Calculated properties

Task: estimate the r2SCAN+rVV10 result for 1L Ga₂S₂Se (α-In₂Se₃ prototype, bottom→top S-Ga-S-Ga-Se) (uniform switching at fixed lattice from fourfold-below, sixfold-above, s = path length summed over all atoms, polar form having its fourfold metal below) (remark: not checked against measurements).
Answer: central-anion displacement above the metal mid-height at s = 2.36 Å -0.06 angstrom, central-anion displacement above the metal mid-height at s = 2.75 Å -0.12 angstrom, central-anion displacement above the metal mid-height at s = 3.06 Å -0.19 angstrom, central-anion displacement above the metal mid-height at s = 3.33 Å -0.24 angstrom, central-anion displacement above the metal mid-height at s = 3.65 Å -0.29 angstrom and central-anion displacement above the metal mid-height at s = 3.96 Å -0.32 angstrom